Computed values

DFT (LDA) run on HfO2 (polar orthorhombic Pca2₁) doped with Y on 6.25% of the cation sublattice and charge-balanced by vacancies on 1.56% of O sites, (001) film, +1% biaxial strain, Hf30Y2O63 SQS cell, single domain, axis 1 = long axis, axis 3 ∥ P (fluorite reference) (remark: not checked against measurements) finished: C44 = 88 GPa, C55 = 84 GPa, C66 = 119 GPa
RPBE run on Mo/Ru(0001) (single adatom, 1 ML H in fcc hollows) (remark: the same calculation in r2SCAN+rVV10 missed its lab check on barriers; the adatom is metastable, as it's lower once it enters or rearranges the surface; it may sink or react before it hops) finished: Ea for hopping along the fast-diffusion direction = 0.671 eV
HSE06 on r2SCAN geometries run on amorphous In-Ga-Zn oxide (In:Ga:Zn = 4:1:1), In atom (bonded to 6 O; 3.99 Å from the defect) at an O vacancy holding one H (charge +1; as H on metal; the missing O was bonded to 3 In and 1 Zn; nearest metals In at 2.0 Å, In at 2.2 Å, Zn at 2.3 Å, In at 2.4 Å and Zn at 3.2 Å) (remark: such values missed their lab check, which had only other elements; a learned potential made the glass) finished: ¹¹⁵In quadrupolar coupling constant C_Q = 216 MHz
optB88-vdW//rev-vdW-DF2 run on fragmentation of adsorbed Ti(C2H4)Br3 into TiBr3 and C2H4 adspecies on Al-terminated Al3Ti(110) (remark: this method puts whole depositions too far uphill; the program warned about an electronic state) finished: ΔE of reaction with adsorbates at infinite separation = 0.39 eV
PBE0-D3(BJ) run on gaseous WO2(NMe2)2 finished: W-O bond distance, center to ligand = 1.712 Å, W-N bond distance, center to ligand = 1.936 Å, IAO partial charge of the central W atom = 1.77 e, net atomic charge of the central tungsten atom by Bader partitioning = 2.78 e
DFT-HSE06 run on interstitial O in amorphous In-Ga-Zn oxide (In:Ga:Zn = 10:1:1), at a site where it rests at charge 0 as a peroxide ion, with O bonded to In at 2.29 Å, In at 2.37 Å, and O bonded to Zn at 2.07 Å, In at 2.18 Å, In at 2.30 Å (remark: a learned potential made the glass; not checked against measurements, and a related check on crystals missed; the RPA puts such levels lower in energy; one site in one model) finished: (0/2-) defect level below the bottom of the conduction band = 0.65 eV
ωB97M-V//ωB97X-D3(BJ) run on gas-phase conversion of BBr3 to BBr2I via protonolysis by HI with release of HBr (remark: this method missed its lab check on activation energies) finished: activation enthalpy ΔH‡ at 298 K for the singlet pathway from isolated reactants = 96.2 kJ mol⁻¹
transition-state theory on optB88-vdW//r2SCAN+rVV10 run on amorphous Si2N2O slab bearing NH2 (1.7 nm⁻²), OH (3.4 nm⁻²) and NH (3.4 nm⁻²), reaction O-H* + HfCp(NMe2)3 → O-Hf(NMe2)3* + CpH (HfCp(NMe2)3 = (cyclopentadienyl)tris(dimethylamido)hafnium), lateral cell area 1.18 nm², under 10 Pa of gas (remark: r2SCAN+rVV10 missed its lab check on sticking probabilities; its edge-sharing tetrahedra may be unusually reactive; one patch of a glass that a learned potential made; the slab has a lower form; with estimated vibrations) finished: common logarithm of the net per-site reaction rate in s⁻¹ at 150 °C, competition from other reactions ignored = 0.0, common logarithm of the net per-site reaction rate in s⁻¹ at 250 °C, competition from other reactions ignored = -0.6, common logarithm of the net per-site reaction rate in s⁻¹ at 350 °C, competition from other reactions ignored = -0.9, common logarithm of the net per-site reaction rate in s⁻¹ at 450 °C, competition from other reactions ignored = -1.2